According to HSEsol, a 2D sheet of gallium(II) sulfide (GaS) (both in-plane lattice constants changed by +2.4%) has an ionization potential of 6.73 eV. According to rVV10, a 2D sheet of ordered Ge₀.₂₅Sn₀.₇₅O has an ionization potential of 5.32 eV. At the optB86b-vdW level, a 2D sheet of Sn₂PtS₂Se₄ (both in-plane lattice constants changed by +3.2%) (remark: doubtful) shows an ionization potential of 6.09 eV. According to HSE06@PBE, a sheet of GeS has an ionization potential of 4.92 eV.